First-principles data

r2SCAN+rVV10 run on bare ruthenium(0001), tetrakis(ethylmethylamido)hafnium adsorbed on a full inhibitor layer of acetylacetone (enol) (bound by Hacac → C5H7O2* + ½ H2; 2.5 per nm²), 1.57 nm² surface unit cell (remark: not checked against measurements) finished: ΔE_ads for the molecularly adsorbed state (negative = stable) = -1.15 eV
optB88-vdW//r2SCAN+rVV10 run on bare copper(111), bis(ethylcyclopentadienyl)ruthenium adsorbed on a full inhibitor layer of pyrrole (bound by pyrrole → C4H4N* + ½ H2; 4.0 per nm²), 1.48 nm² surface unit cell (remark: not checked against measurements) finished: ΔE_ads for the molecularly adsorbed state (negative = stable) = -1.24 eV
rev-vdW-DF2//r2SCAN+rVV10 run on amorphous Al2O3 with 7.2 OH per nm², HfCl4 adsorbed on a full inhibitor layer of butylphosphonic acid (bound by BuPO3H2 + OH* → PC4H10O3* + H2O; 5.4 per nm²), 1.11 nm² cell (remark: not checked against measurements; one patch of a glass that a learned potential made; the reference layer relaxed to a lower form; the slab has a lower form) finished: ΔE_ads for the molecularly adsorbed state (negative = stable) = -0.36 eV
optB88-vdW//r2SCAN+rVV10 run on α-cristobalite SiO2(101) with 4.9 Si-H per nm², butanethiol adsorbed, 1.63 nm² cell (remark: not checked against measurements) finished: ΔE_ads for the molecularly adsorbed state (negative = stable) = -0.56 eV
optB88-vdW//r2SCAN+rVV10 run on a-Si3N4 with an areal density of 4.3 per nm² for NH2 and 4.3 per nm² for NH, bis(ethylcyclopentadienyl)ruthenium adsorbed on a full inhibitor layer of 1,2,4-triazole (bound by triazole + NH2* → C2H2N3* + NH3; 3.4 per nm²), less one molecule per cell,, 1.16 nm² surface unit cell (remark: not checked against measurements; one patch of a glass that a learned potential made; the slab has a lower form) finished: ΔE_ads for the molecularly adsorbed state (negative = stable) = -1.36 eV
r2SCAN+rVV10 run on pristine (100) surface of TiN, MoOCl4 adsorbed on a full inhibitor layer of ethanol (bound by EtOH → C2H5O* + ½ H2; 6.7 per nm²), less one molecule per cell,, 1.78 nm² surface unit cell (remark: not checked against measurements) finished: ΔE_ads for the molecularly adsorbed state (negative = stable) = -3.20 eV
ωB97M-V//r2SCAN+rVV10 run on OH-terminated amorphous HfO2 (6.7 OH nm⁻²), H2O adsorbed on a full inhibitor layer of butylamine (bound by BuNH2 + OH* → C4H10N* + H2O; 4.2 per nm²), 1.19 nm² surface unit cell (remark: r2SCAN+rVV10 missed its lab check on layers' densities and losses; one patch of a glass that a learned potential made) finished: ΔE_ads for the molecularly adsorbed state (negative = stable) = -0.74 eV
rev-vdW-DF2//r2SCAN+rVV10 run on bare tungsten(110), Mo(C6H6)2 adsorbed on a full inhibitor layer of butanethiol (bound by BuSH → C4H9* + S* + ½ H2; 2.7 per nm²), 1.48 nm² surface unit cell (remark: not checked against measurements; a structure isn't fully relaxed) finished: ΔE_ads for the molecularly adsorbed state (negative = stable) = -0.68 eV
optB88-vdW//r2SCAN+rVV10 run on bare molybdenum(110), hexafluoroacetylacetone (enol) adsorbed, 1.12 nm² surface unit cell (remark: not checked against measurements) finished: ΔE_ads for the molecularly adsorbed state (negative = stable) = -3.20 eV
rev-vdW-DF2//r2SCAN+rVV10 run on OH-terminated amorphous TiO2 (4.1 OH nm⁻²), aniline adsorbed, 1.46 nm² surface unit cell (remark: not checked against measurements; one patch of a glass that a learned potential made) finished: ΔE_ads for the molecularly adsorbed state (negative = stable) = -1.12 eV
r2SCAN+rVV10 run on clean TiSi2(001) with the C54 structure, butanal adsorbed, 1.57 nm² surface unit cell (remark: not checked against measurements; the adsorbed molecule has a nearly broken bond; the slab has a lower form) finished: ΔE_ads for the molecularly adsorbed state (negative = stable) = -2.45 eV